## K3Bi7O9Se3 (P6_3, #173), neutral Bi vacancy (V_Bi), Bi-rich
r2SCAN results
defect formation enthalpy ΔHf: 2.21 eV

## Li2MnHfO4 (P4_122, #91), neutral O vacancy (V_O), O-rich
r2SCAN+U results
defect formation enthalpy ΔHf: 6.49 eV